Q: What does HSE06//r²SCAN+rVV10 give for the reaction S(surface) + O2(g) → 2 O(surface) + 1/2 S2(g) on structure obtained from a monolayer of MoS₂ by exchanging 8.6 S/nm² for 2 O apiece (1.40 nm² surface cell) (remark: not checked against measurements; a rebuilt layer, which a real surface needn't reach)?
A: The mean ΔE_rxn from zero up to this coverage is -1.21 eV.

Task: estimate the binary-encounter-Bethe (BEB) theory on Hartree-Fock orbitals with an ωB97M-V threshold result for gaseous RuI4 (name: ruthenium tetraiodide) (remark: not checked against measurements; its ionization threshold is unsure; Hartree-Fock's electronic state may differ from DFT's).
Answer: Maxwellian electron-impact ionization rate coefficient at Te = 2 eV 1.4e-15 m³/s, Maxwellian electron-impact ionization rate coefficient at Te = 3 eV 9.5e-15 m³/s, Maxwellian electron-impact ionization rate coefficient at Te = 5 eV 5.1e-14 m³/s and Maxwellian electron-impact ionization rate coefficient at Te = 10 eV 2.2e-13 m³/s

Task: estimate the transition-state theory on r²SCAN+rVV10 (no better than guessing on published processes) result for the initial uptake of MoCl5 after the inhibitor (dimethylamino)trimethylsilane (100 Pa; a full layer wherever it stays) on bare Pt(111) surface relative to amorphous SiO₂ with 4.1 OH nm⁻² (p_precursor = 10 Pa) (remark: this method missed its lab check on sticking probabilities; first steps on ideal surfaces, not a film's selectivity; one patch of a glass that a learned potential made; the slab has a lower form; this approach missed its lab check on selectivity; uptake on Pt(111) is rough).
Answer: log10 of the relative uptake rate on Pt(111) versus SiO₂ at 250 °C 16.2

Q: What does r²SCAN+rVV10 give for the reaction O-[C3H9Si]* + Mo(NtBu)2(NMe2)2 → O-Mo(NtBu)2(NMe2)* + [C3H9Si]NMe2 (Mo(NtBu)2(NMe2)2 = bis(tert-butylimido)bis(dimethylamido)molybdenum) at a full inhibitor layer of (dimethylamino)trimethylsilane (bound by SiMe3(NMe2) + H* → SiC3H9* + C2H7N; 2.7 per nm²), less one molecule per cell, on a-Al₂O₃ (7.2 OH/nm²) (1.11 nm² supercell) (remark: one patch of a glass that a learned potential made; the slab has a lower form)?
A: The reacting Si–N bond distance at the saddle point is 1.89 angstrom, the reacting Mo–O bond distance at the saddle point is 2.12 angstrom, the reacting Si–O bond distance at the saddle point is 2.24 angstrom and the reacting Mo–N bond distance at the saddle point is 2.22 angstrom.